Calculated properties

Li4C3 (space group #12) by r2SCAN meta-GGA => high-frequency dielectric constant ε∞ (r2SCAN) 5.08
BaAs2S4 (space group Cc) by r2SCAN meta-GGA => high-frequency dielectric constant ε∞ (r2SCAN) 5.89
GaAl2Te3 (space group #12) by r2SCAN meta-GGA => high-frequency dielectric constant ε∞ (r2SCAN) 6.79
K2NiF4-type K2MgF4 by r2SCAN meta-GGA => high-frequency dielectric constant ε∞ (r2SCAN) 1.96
YbCl2 (space group #61) by r2SCAN meta-GGA => high-frequency dielectric constant ε∞ (r2SCAN) 3.71
Cu2MgSiTe4 (space group #121) by r2SCAN meta-GGA => high-frequency dielectric constant ε∞ (r2SCAN) 9.25
Sn2(BF4)F3 (space group #14) by r2SCAN meta-GGA => high-frequency dielectric constant ε∞ (r2SCAN) 2.71
LiZn2AlSe4 (space group #121) by r2SCAN meta-GGA => high-frequency dielectric constant ε∞ (r2SCAN) 5.47
Lu6Ge4O17 (space group #13) by r2SCAN meta-GGA => high-frequency dielectric constant ε∞ (r2SCAN) 3.44
HfSnO4 (space group #13) by r2SCAN meta-GGA => high-frequency dielectric constant ε∞ (r2SCAN) 4.23
Be2SnGeP4 (space group #82) by r2SCAN meta-GGA => high-frequency dielectric constant ε∞ (r2SCAN) 9.74
CsYZnTe3 (space group #63) by r2SCAN meta-GGA => high-frequency dielectric constant ε∞ (r2SCAN) 6.07
Sr3Zr2O7 (space group #139) by r2SCAN meta-GGA => high-frequency dielectric constant ε∞ (r2SCAN) 3.99
Y3AlSe6 (space group #36) by r2SCAN meta-GGA => high-frequency dielectric constant ε∞ (r2SCAN) 6.57
Hf3GeO8 (space group #121) by r2SCAN meta-GGA => high-frequency dielectric constant ε∞ (r2SCAN) 4.53
AgCd2GaS4 (space group #121) by r2SCAN meta-GGA => high-frequency dielectric constant ε∞ (r2SCAN) 5.81
La2ZnO4 (space group #64) by r2SCAN meta-GGA => high-frequency dielectric constant ε∞ (r2SCAN) 4.70
KLiF2 (space group C2/c) by r2SCAN meta-GGA => high-frequency dielectric constant ε∞ (r2SCAN) 1.92
(C4H4N2)(C2I2) (space group P-1) by r2SCAN meta-GGA => high-frequency dielectric constant ε∞ (r2SCAN) 3.46
Sm11Y5O24 (space group #1) by r2SCAN meta-GGA => high-frequency dielectric constant ε∞ (r2SCAN) 3.88
hexagonal ZnTe (space group #186) by r2SCAN meta-GGA => high-frequency dielectric constant ε∞ (r2SCAN) 7.67; vs measured: ZnTe (F-43m): electronic permittivity = 7.28 (300 K)
B20 RuGe by r2SCAN meta-GGA => high-frequency dielectric constant ε∞ (r2SCAN) 42.95
zuktamrurite (FeP2) by r2SCAN meta-GGA => high-frequency dielectric constant ε∞ (r2SCAN) 18.36
Ca3Si8P14 (space group P21/c) by r2SCAN meta-GGA => high-frequency dielectric constant ε∞ (r2SCAN) 9.77